DFT results

At the transition-state theory on rev-vdW-DF2//r²SCAN+rVV10 level, tricarbonyl(cycloheptatriene)molybdenum adsorbed on a full inhibitor layer of bis(dimethylamino)dimethylsilane (bound by SiMe2(NMe2)2 → SiC6H17N2* + ½ H2; 2.0 per nm²) on bare Mo(110) (1.54 nm² cell, gas at 10 Pa) (remark: not checked against measurements; it binds more strongly between the inhibitors; with estimated vibrations) shows a log10(θ) at adsorption-desorption equilibrium for the intact molecule, 250 °C, reactions ignored of -9.2.
According to transition-state theory on optB88-vdW//r²SCAN+rVV10, (cyclopentadienyl)trimethoxohafnium adsorbed on a full inhibitor layer of bis(dimethylamino)dimethylsilane (bound by SiMe2(NMe2)2 + H* → SiC4H12N* + C2H7N; 1.7 per nm²) on amorphous HfO₂ with 6.7 OH/nm² (supercell area 1.19 nm², p_gas = 10 Pa) (remark: not checked against measurements; one patch of a glass that a learned potential made; with estimated vibrations) has a log10(θ) at adsorption-desorption equilibrium for the intact molecule, 250 °C, reactions ignored of -5.5.
At the transition-state theory on ωB97M-V//r²SCAN+rVV10 level, methylsilane adsorbed on Cl/Si(100)-(2×1) at one Cl per dimer atom (supercell area 1.18 nm², p_gas = 10 Pa) (remark: not checked against measurements) shows a log10(θ) at adsorption-desorption equilibrium for the intact molecule, 250 °C, reactions ignored of -8.9.
According to transition-state theory on r²SCAN+rVV10, (cyclopentadienyl)tris(dimethylamido)hafnium adsorbed on a full inhibitor layer of butanoic acid (bound by nPrCOOH + NH2* → C4H7O2* + NH3; 4.3 per nm²) on amorphous Si₃N₄ with 4.3×10¹⁴ cm⁻² NH₂ and 4.3×10¹⁴ cm⁻² NH (supercell area 1.16 nm², p_gas = 10 Pa) (remark: not checked against measurements; one patch of a glass that a learned potential made; the slab has a lower form; with estimated vibrations) has a log10(θ) at adsorption-desorption equilibrium for the intact molecule, 250 °C, reactions ignored of -7.6.
At the transition-state theory on HSE06-D3(BJ)//r²SCAN+rVV10 level, bis(ethylcyclopentadienyl)ruthenium adsorbed on a full inhibitor layer of 3-hexyne (bound by hexyne + H* → C6H11*; 2.7 per nm²), less one molecule per cell, on amorphous TiO2 with 4.1 OH per nm² (1.46 nm² cell, gas at 10 Pa) (remark: not checked against measurements; one patch of a glass that a learned potential made; with estimated vibrations) shows a log10(θ) at adsorption-desorption equilibrium for the intact molecule, 250 °C, reactions ignored of -3.9.
According to transition-state theory on r²SCAN+rVV10, tricarbonyl(trimethylenemethane)ruthenium adsorbed on a full inhibitor layer of butylphosphonic acid (bound by BuPO3H2 → PC4H10O3* + ½ H2; 5.6 per nm²), less one molecule per cell, on clean (100) surface of TiN (supercell area 1.78 nm², p_gas = 10 Pa) (remark: not checked against measurements; with estimated vibrations) has a log10(θ) at adsorption-desorption equilibrium for the intact molecule, 250 °C, reactions ignored of -9.3.
At the transition-state theory on optB88-vdW//r²SCAN+rVV10 level, MoO2Cl2 adsorbed on a full inhibitor layer of butyl(dimethylamino)dimethylsilane (bound by SiMe2(nBu)(NMe2) + H* → SiC6H15* + C2H7N; 2.1 per nm²), less one molecule per cell, on amorphous SiO₂ with 4.1 OH/nm² (supercell area 1.45 nm², p_gas = 10 Pa) (remark: not checked against measurements; one patch of a glass that a learned potential made; the slab has a lower form; with estimated vibrations) shows a log10(θ) at adsorption-desorption equilibrium for the intact molecule, 400 °C, reactions ignored of -7.8.
At the transition-state theory on r²SCAN+rVV10 level, tetrakis(dimethylamido)zirconium adsorbed on a full inhibitor layer of acetic acid (bound by AcOH → C2H3O2* + ½ H2; 7.4 per nm²) on W (110), bare (supercell area 1.48 nm², p_gas = 10 Pa) (remark: not checked against measurements; with estimated vibrations) shows a log10(θ) at adsorption-desorption equilibrium for the intact molecule, 250 °C, reactions ignored of -10.0.
According to transition-state theory on rev-vdW-DF2//r²SCAN+rVV10, HfCl4 adsorbed on a full inhibitor layer of butanoic acid (bound by nPrCOOH → C4H7O2* + ½ H2; 6.3 per nm²), less one molecule per cell, on bare Ru(0001) (1.57 nm² cell, gas at 10 Pa) (remark: not checked against measurements; with estimated vibrations) has a log10(θ) at adsorption-desorption equilibrium for the intact molecule, 250 °C, reactions ignored of -10.6.
At the transition-state theory on rev-vdW-DF2//r²SCAN+rVV10 level, (dimethylamino)trimethylsilane adsorbed on Cu2O(100) with 5.6 bridging OH per nm² (a model of copper's native oxide) (1.43 nm² cell, gas at 10 Pa) (remark: not checked against measurements) shows a log10(θ) at adsorption-desorption equilibrium for the intact molecule, 250 °C, reactions ignored of -6.2.
At the transition-state theory on optB88-vdW//r²SCAN+rVV10 level, bis(ethylcyclopentadienyl)ruthenium adsorbed on bare amorphous Al2O3 (1.11 nm² cell, gas at 10 Pa) (remark: not checked against measurements; includes a rearrangement of the surface; one patch of a glass that a learned potential made) shows a log10(θ) at adsorption-desorption equilibrium for the intact molecule, 250 °C, reactions ignored of 0.0.
According to transition-state theory on HSE06-D3(BJ)//r²SCAN+rVV10, bis(2,4-dimethylpentadienyl)ruthenium adsorbed on amorphous WO₃ slab with a surface OH density of 4.1 per nm², modeling the native oxide on tungsten (supercell area 1.46 nm², p_gas = 10 Pa) (remark: not checked against measurements; one patch of a glass that a learned potential made) has a log10(θ) at adsorption-desorption equilibrium for the intact molecule, 250 °C, reactions ignored of -3.2.